{"compound": "HfSn4S8Se2", "space_group": "C2/m", "method": "vdW-DF2", "calculated band gap [eV]": 0.51}
{"compound": "CdZn4S2Se3", "space_group": "R3m", "method": "HSE06 hybrid DFT", "calculated band gap [eV]": 2.36}